[r²SCAN] CuHg2InS4 (Cm): mean Cu-site bond distance (CN = 4) = 2.336 Å
[r²SCAN] Cu4Si2TeSe5 (Cm): mean Cu-site bond distance (CN = 4) = 2.426 Å
[r2SCAN+rVV10] Sn2CuO3 (P21/m): mean Cu-site bond distance (CN = 4) = 1.950 Å
[GGA-PBEsol] Cu2AgAsSeS3 (Cm, no. 8): mean Cu-site bond distance (CN = 4) = 2.298 Å